DFT results

Compound  Case  Theory  Remark  Optical (vertical) defect level for charge +1 → 0, referenced to the valence band edge of In0.5Ga0.5As [eV]  Ionic relaxation energy in charge state 0 after a vertical transition from charge state +1 [eV]  Optical (vertical) defect level for charge 0 → +1, referenced to the valence band edge of In0.5Ga0.5As [eV]  Ionic relaxation energy in charge state +1 after a vertical transition from charge state 0 [eV]  ΔQ (+1/0) [amu^½ Å]
As vacancy close to the In0.5Ga0.5As(110)/Al2O3 interface  d = 3.1 Å from interface 1 on the In0.5Ga0.5As side, upper In0.5Ga0.5As (110) face contacting Al2O3, 2×Ga + 2×In coordination  hybrid DFT (HSE06)  one site in one model; includes a wider rearrangement of the stack; not converged with the cell's size; this method missed its lab check; includes rebonding  0.97  0.54  0.01  0.43  11.4